monoclinic HfO2(001) on amorphous SiO2, Si atom (bonded to 3 O at 1.62 to 1.63 Å and 1 Si at 2.60 Å; 1.3 Å from the defect's centre; 3.5 Å into the amorphous SiO2 from the interface) at an O vacancy (charge 0; 3.4 Å into the amorphous SiO2 from the interface) in a stack by PBEsol ΔSCF on HSE06 geometries (remark: atoms' shifts narrowly missed their lab check; one small model of the interface; the frozen core made Si's shifts 12% too large in test molecules) → ΔBE(Si 2p) vs. the interior mean of defect-free amorphous SiO₂ -0.52 eV, Si 2p initial-state shift with respect to the average binding energy in the interior of the amorphous SiO₂ without the defect 0.16 eV, core-hole screening part of the silicon 2p XPS peak shift from the mean position inside the defect-free amorphous SiO₂ layer -0.68 eV
amorphous SiO₂ sandwiched between two Pt(111) electrodes, Si atom (bonded to 4 O at 1.62 to 1.63 Å; 3.0 Å into the amorphous SiO2 from the electrode's outer plane) in a stack by PBEsol ΔSCF on r2SCAN geometries (remark: atoms' shifts narrowly missed their lab check; one small model of the interface; the stack has a lower, rebuilt form; the shift's zero is unsure by a few tenths of an eV; the frozen core made Si's shifts 12% too large in test molecules) → EB − ⟨EB⟩ for Si 2p (average taken in amorphous SiO₂, 3–5.5 Å from the metal) -0.36 eV, Si 2p ΔBE (initial state only, vs. the a-SiO₂ average taken 3–5.5 Å from the metal) 0.07 eV, electronic relaxation contribution to the Si 2p BE shift vs. the average over silicon atoms 3 to 5.5 Å from the metal in amorphous SiO₂ -0.43 eV
a-Al₂O₃-coated a-SiO₂, Si atom (bonded to 3 O at 1.62 to 1.63 Å and 1 Si at 2.44 Å; 1.2 Å from the defect's centre; 5.6 Å into the amorphous SiO2 from the interface) at an O vacancy (charge 0; 4.8 Å into the amorphous SiO2 from the interface) in a stack by r2SCAN ΔSCF on HSE06 geometries (remark: atoms' shifts narrowly missed their lab check; one small model of the interface; the frozen core made Si's shifts 12% too large in test molecules) → XPS binding-energy shift of Si 2p from the same atom's defect-free value -0.60 eV
HfO2/SiO2 on Si0.75Ge0.25(001) strained to Si, Si atom (bonded to 3 O at 1.59 to 1.90 Å and 1 Si at 2.35 Å; bonded to the added O; at the Si0.75Ge0.25/SiO2 interface at the channel's upper face) at a Si dangling bond (backed by one Ge, one O and one Si) with added O (charge +1; 0.2 Å into the Si0.75Ge0.25 from the Si0.75Ge0.25/SiO2 interface at the channel's upper face) in a stack by PBEsol ΔSCF on HSE06 geometries (remark: atoms' shifts narrowly missed their lab check; one small model of the interface; the alloy is an ordered stand-in; the defect has rebonded away from its first site; the frozen core made Si's shifts 12% too large in test molecules) → XPS binding-energy shift of Si 2p from the same atom's defect-free value 1.73 eV, Si 2p initial-state shift referenced to the same atom without the defect 1.59 eV, contribution of final-state screening to the silicon 2p XPS shift compared with the same atom without the defect 0.14 eV